Simulation summary

r²SCAN gives Fe2P-type Mn$_{2}$P in P$\bar{6}$2m, No. 189 (remark: the magnetic order is undecided) a magnetic moment per atom of 1.4 Bohr magnetons per atom.